compound & space group & system & theory & remark & result \\
\hline
wurtzite AlN & P6$_3$mc & +4.5% shear, axes [1$\bar{1}$00] and [11$\bar{2}$0] & TM & - & energy relative to the unstrained cell 8.094 meV/atom; shear stress 5.544 GPa \\
P2-NaCoO$_2$ & P6$_3$/mmc & +3% shear, axes [1$\bar{1}$00] and [0001] & HSE06 hybrid DFT & - & energy relative to the unstrained cell 1.664 meV/atom; shear stress 1.844 GPa \\
Mg$_3$Hg$_2$STe$_4$ & R3m & uniaxially strained by +3% along [1$\bar{1}$00] & r2SCAN meta-GGA & - & energy relative to the unstrained cell 3.680 meV/atom; uniaxial stress, positive in tension 1.243 GPa \\
CaIr$_2$In$_2$ & I4/mmm & uniaxial [001] strain of +3%, laterally clamped & SevenNet-0 (machine-learned potential) & - & energy relative to the unstrained cell 10.84 meV/atom; uniaxial stress, positive in tension 5.082 GPa \\
CuAg$_5$ & Cmmm & ε$_{biax}$ = -3% in the (001) plane & EAM (force field) & - & energy relative to the unstrained cell 10.42 meV/atom; mean in-plane stress, positive in tension -4.072 GPa \\
Ni3Ga & I4/mmm & +0.75% uniaxial strain along [110] & PET-MAD-S 1.6 (machine-learned potential) & - & energy relative to the unstrained cell 0.314 meV/atom; uniaxial stress, positive in tension 1.273 GPa \\
L12 TiPd$_3$ & - & ε$_{biax}$ = -1% in the (111) plane & MEAM (force field) & - & energy relative to the unstrained cell 2.838 meV/atom; mean in-plane stress, positive in tension -3.130 GPa \\
wadsleyite (Mg$_2$SiO$_4$) & - & ε$_{biax}$ = +1.2% in the (001) plane & PET-OMAD-S (machine-learned potential) & - & energy relative to the unstrained cell 2.892 meV/atom; mean in-plane stress, positive in tension 3.865 GPa \\
Cs$_2$HI & P4/mbm & ε$_{biax}$ = +1% in the (001) plane & PET-OMAD-S+D3(BJ) (machine-learned potential) & - & energy relative to the unstrained cell 0.581 meV/atom; mean in-plane stress, positive in tension 0.246 GPa \\
MgHf$_3$N$_4$ & I4/mmm & uniaxial [001] strain of +2.25%, laterally clamped & r2SCAN meta-GGA & doubtful & energy relative to the unstrained cell 8.051 meV/atom \\
IrN$_2$ & P2$_1$/c & ε$_{biax}$ = -0.75% in the (100) plane & r2SCAN meta-GGA & doubtful: two programs disagree under PBEsol & energy relative to the unstrained cell 3.242 meV/atom \\
TaMnCoAl & F$\bar{4}$3m & ε$_{biax}$ = +1.6% in the (110) plane & DFT (PBEsol) & - & energy relative to the unstrained cell 8.461 meV/atom; mean in-plane stress, positive in tension 6.531 GPa \\
Mo6Ni7 & R-3m & +3% uniaxial strain along [1-100] & PET-OMAD-S (machine-learned potential) & - & energy relative to the unstrained cell 8.626 meV/atom; uniaxial stress, positive in tension 7.376 GPa \\
ScICl & P1 & -1.5% biaxial strain in the (001) plane & rev-vdW-DF2 & - & energy relative to the unstrained cell 3.198 meV/atom; mean in-plane stress, positive in tension -1.100 GPa \\
ordered W$_{1.5}$Mo$_{1.5}$Pt & P$\bar{4}$m2 & ε$_{biax}$ = +2.4% in the (001) plane & EAM (force field) & - & energy relative to the unstrained cell 4.132 meV/atom; mean in-plane stress, positive in tension 1.325 GPa \\
Pt$_5$Cu$_2$Al$_7$ & Cmmm & -2.4% (001) biaxial strain, out-of-plane dimension fixed & PET-OMat-S (machine-learned potential) & - & energy relative to the unstrained cell 18.07 meV/atom; mean in-plane stress, positive in tension -8.935 GPa \\